1. triclinic TeSe in P1, No. 1: G0W0 from r2SCAN (with r2SCAN's spin-orbit coupling added) computed lowest direct energy gap at the G0W0 level including spin–orbit interaction 0.87 eV, computed difference between the direct and fundamental band gaps (G0W0+SOC) 0.04 eV
2. Rh5Ga2Ge in Pbam: r²SCAN computed Eg 0.00 eV
3. Fe3Al2Ge in C2/m, (310) surface: r2SCAN+rVV10 work function Φ 4.53 eV
4. trigonal Al6Ni5 in P-3m1, No. 164: r²SCAN spin polarization of the current (negative for minority spin) 0.00 %, smallest unscreened plasma frequency for any polarisation direction 4.36 eV, maximum plasma frequency over all directions 5.64 eV, ρλ 10.9 10⁻¹⁶ Ω m², (ρλ)_min (best transport axis) 9.8 10⁻¹⁶ Ω m², ρλ along the worst axis 13.8 10⁻¹⁶ Ω m²
5. orthorhombic Ti3CaO7 in Pnma, No. 62: r²SCAN modulus of rigidity (G) 40 GPa, Young's modulus (Y) 94 GPa
6. orthorhombic GaLa2Te in Cmcm, No. 63: r²SCAN net spin moment 0.00 Bohr magnetons per atom
7. Ni3Mg2Si Laves phase: r²SCAN bulk modulus B 140 GPa
8. monoclinic InTaO4 (indium orthotantalate) in C2/m, No. 12: r²SCAN energy of the self-trapped hole level above the valence band maximum 1.85 eV, STH binding energy 0.691 eV
9. cubic ZrMnSr2O6 in Fm-3m, No. 225: r2SCAN+U net magnetization 0.00 T
10. YNbRu2 in P4/mmm: r²SCAN volume per atom 17.6 Å3/atom
11. trigonal InTiHfN(01-11) in P-3m1, No. 164: r2SCAN+rVV10 specific surface energy 1.87 J/m2
12. tetragonal MgSc2Th in P4/mmm, No. 123: r²SCAN bulk modulus B 50 GPa
13. trigonal Bi4As2Se3 in P-3m1, No. 164: r²SCAN computed smallest valence-to-conduction band separation at the same k-point 0.71 eV, computed Eg (with SOC) 0.00 eV
14. monoclinic Ni3ZrP2 in C2/m, No. 12: r²SCAN volume per atom 12.5 Å3/atom
15. cubic Zn2NiTi(1 1 0) in F-43m, No. 216, without spin polarization: r²SCAN specific surface energy 1.79 J/m2
16. tetragonal Ni2CoFe in P4/mmm, No. 123: r²SCAN net spin moment 1.50 Bohr magnetons per atom
17. monoclinic Ta3LiO8 in C2/c, No. 15: HSE computed smallest valence-to-conduction band separation at the same k-point 5.08 eV
18. monoclinic ReSc3Si3 in P21/c, No. 14: r²SCAN net spin moment 0.00 Bohr magnetons per atom
19. cubic V2AlO4(0 0 1) in Fd-3m, No. 227: r²SCAN H adsorption energy (r2SCAN) -0.83 eV, N adsorption energy (r2SCAN) -1.39 eV, r2SCAN adsorption energy of H relative to that of N 0.556 eV
20. Rh3PtH in Pm-3m, (111) surface: r²SCAN O adsorption energy (r2SCAN) 0.49 eV, adsorption energy of CO calculated with the r²SCAN functional -2.06 eV, atomic oxygen adsorption energy minus CO adsorption energy from the r²SCAN meta-GGA 2.547 eV
21. cristobalite-type phosphoryl nitride(1 0 0) in I212121, No. 24: r²SCAN specific surface energy 1.26 J/m2
22. stannite Cu2CdSnS4 in I-42m: DD-r2SCANH with spin-orbit coupling computed Eg 0.89 eV [expt.: band gap = 1.39 eV (tetragonal)]
23. Ba7HoCu16O16 in I-42m: r2SCANh (remark: 4f levels left out) computed Eg 0.00 eV
24. orthorhombic PtRu5 in Cmmm, No. 65: r²SCAN net spin moment 0.00 Bohr magnetons per atom